Within r²SCAN on HSE06 geometries, C on Si's site next to Mg on Si's site in 4H-SiC [P63mc] (4H polytype, charge -1, spin 1/2, on the quasi-cubic site of Si and the quasi-cubic site of Si, about C1 symmetry, nucleus: C with 3 Si at 1.82 to 1.83 Å and 1 Mg at 2.08 Å, 3.42 Å from the atom with the most spin) is found to have a spin density integrated over the atom's Voronoi cell of 0.026 electrons. Cr<sub>i</sub> migration in orthorhombic NiSi [Pnma] (cell setting with b < a < c) was studied in PBEsol on r²SCAN geometries (remark: not checked against measurements), where its E<sub>m</sub> in the (100) plane equals 2.88 eV, its upper-bound activation energy for migration in three dimensions equals 3.10 eV, its highest saddle-point energy along the Cr diffusion path relative to bulk Cr equals 4.79 eV, its true interstitial energy above the ground-state configuration on a host lattice site equals 1.60 eV and its activation energy for migration as a true interstitial, with no stop on a host atom's site equals 1.28 eV. Within r2SCAN, InGaZnO<sub>4</sub> (R3m) containing 3.1×10²¹ cm⁻³ of Tl_Zn defects (25% of Zn sites) (host with Ga and Zn not mixed within a layer, neutral dopants in periodic supercell geometry, lattice held at undoped r2SCAN values, site sym. 3m) (remark: not checked against measurements) is found to have a mean bond distance between the thallium atom and its first neighbours of 2.192 Å, a shortest distance from Tl to an atom in its first coordination shell of 2.160 Å, a d<sub>max</sub>(Tl–NN) of 2.203 Å, a Tl off-centering distance of 0.06 Å and an average first-nearest-neighbor (1NN) distance at the host site prior to substitution of 1.987 Å. Al/V co-substituted Pca2₁ ZrO<sub>2</sub> (Al on 3.12% of cation sites, V on 3.12% of cation sites) (stress-free, single Zr<sub>30</sub>AlVO<sub>64</sub> special quasirandom structure, collective polarization reversal through the nonpolar tetragonal intermediate) was studied in LDA (remark: the same calculation in r2SCAN+rVV10 missed its lab check; real films switch at far lower fields), where its intrinsic coercive field from max. dE/dP along the path, forward switching equals 10.9 MV/cm and its homogeneous-switching coercive field from the path's steepest slope, backward equals 9.5 MV/cm. An ordered monolayer of the thiol C18H38S (R-SH → RS* + ½ H2, R = octadecyl) on clean TiC(100) surface (grafting density 4.29 molecules/nm², 2 per simulation cell) was studied in rev-vdW-DF2, where its n(gauche) for the tail bonds equals 0 per cell, its mean count of surface attachment bonds equals 3 per molecule, its mean molecule–substrate sulfur–carbon bond distance equals 1.82 Å and its mean molecule–substrate sulfur–titanium bond distance equals 2.56 Å. Within r²SCAN ΔSCF on r²SCAN+rVV10 geometries, a C atom (bonded to 3 H and N; one of 3 alike) of intact adsorbed NMe3 on hydroxylated monoclinic ZrO2(-111), with 4.5 bridging OH per nm² (coverage 0.75 per nm²) (remark: not checked against measurements) is found to have a core-level C 1s binding-energy shift (relative to C bonded to 3 H and N in gaseous NMe3) of -1.00 eV, an initial-state part of the C 1s shift (relative to C bonded to 3 H and N in gaseous NMe3) of 0.32 eV and a final-state (screening) part of the C 1s shift (relative to C bonded to 3 H and N in gaseous NMe3) of -1.32 eV. the reaction Rh(C2H4)2(acac)* → Rh(CH3C(O)CHC(CH2)O)(C2H4)2* + H* on Rh(211) precovered with 5.6 Al per nm² (1.78 nm² cell, acac: acetylacetonate) was studied in harmonic transition-state theory on RPBE//rev-vdW-DF2 (remark: may be too fast, as any rise to the separated fragments isn't counted), where its log10 of the reaction probability per incident gas molecule at 300 °C equals -9.8. The ligand transfer F* + SnCl4 → Cl* + SnFCl3, which hands Cl to a top Hf atom (originally bonded to 5 F and 3 O) on fluorinated (-111) surface of monoclinic HfO<sub>2</sub> with 18.3 F atoms per nm² (simulation cell with a 1.31 nm² cross-section parallel to the surface) was studied in HSE06-D3(BJ)//r²SCAN+rVV10 (remark: r2SCAN+rVV10 missed its lab check on barriers; a higher saddle may lie on the way; a lower path may exist; the saddle may be that of another motion; the starting site has a lower form; the surface is metastable, as it has a lower form), where its E(TS) − E(adsorbed state) equals 0.70 eV, its transition-state energy relative to the separated reactants equals 0.01 eV and its barrier for the reverse step, starting from the adsorbed products equals 0.65 eV. Within r2SCAN, Zn+Hf co-substituted Al<sub>0.75</sub>Sc<sub>0.25</sub>N in the zinc blende structure (cation site fractions: Zn 2.08%, Hf 2.08%) (fully relaxed Al<sub>34</sub>Sc<sub>12</sub>HfZnN<sub>48</sub> supercell, one special quasi-random structure) (remark: not checked against measurements) is found to have an a lattice parameter of 4.512 Å. The band of the O-H stretch of hydrogen-bonded OH bonded to Ga and In (one mode per cell) at the reacting site before the step O-AlCl2* + H2O → O-AlCl(OH)* + HCl (earlier: AlCl3 monomer binds at O-H and loses Cl as HCl) on a-InGaZnO<sub>4</sub> (6.9 OH/nm²) (cell covering 1.2 square nanometres) was studied in PBEsol (remark: one small patch, and a learned potential made the glass), where its mean length of the bonds involved in the stretch equals 1.003 Å. Within r²SCAN+rVV10, a substrate-free Hf<sub>0.5</sub>Zr<sub>0.5</sub>O<sub>2</sub> film 8 cation layers thick, cut parallel to the (011) plane of the monoclinic P21/c crystal (Hf and Zr occupying alternate planes, O adatoms in a peroxide configuration, 1 per side per 38 Å² surface cell) (remark: not checked against measurements) is found to have an interlayer spacing between cation layers 7 and 8 (numbered from the surface with the higher vacuum level) of 1.367 Å. Within HSE06 on r²SCAN geometries, an H atom (of a hydroxyl; nearest O at 0.992 and 1.73 Å; its O has In at 2.19 Å (which has 6 O), In at 2.20 Å (4 O)) at interstitial H (charge -1; as a hydroxyl; nearest metals In at 2.7 Å, In at 2.8 Å, In at 2.8 Å, In at 3.0 Å and In at 3.0 Å) in amorphous In-Ga-Zn-O (In:Ga:Zn = 10:1:1) (remark: such values missed their lab check, which had only other elements; a learned potential made the glass; metals trap two of the electrons, and in HSE06 such forms are almost never as stable as charge +1; includes a lasting rearrangement of the glass) is found to have an electric quadrupole coupling constant C_Q of the ²H nucleus of 0.214 MHz and an asymmetry η<sub>Q</sub> of the quadrupole coupling tensor of 0.06.